Computed values

* amorphous indium-zinc oxide (1:2 In:Zn), O atom (bonded to 2 In and 1 Zn; to 2 In and 2 Zn without the defect; 2.63 Å from the defect) at an O vacancy holding one H (charge +1; as H on metal; the missing O was bonded to 3 In and 2 Zn; nearest metals Zn at 1.9 Å, In at 2.1 Å, In at 2.5 Å, In at 2.7 Å and Zn at 2.7 Å): LAK on r2SCAN geometries (remark: such values missed their lab check; a learned potential made the glass) ¹⁷O quadrupole coupling constant (C_Q) 4.23 MHz
* amorphous form of In$_2$O$_3$, O atom (bonded to 4 In at 2.20 to 2.38 Å), defect-free, quenched sample 6: r2SCAN meta-GGA (remark: such values missed their lab check; a learned potential made the glass) ¹⁷O quadrupole coupling constant (C_Q) -1.93 MHz, electric-field-gradient (EFG) asymmetry η 0.48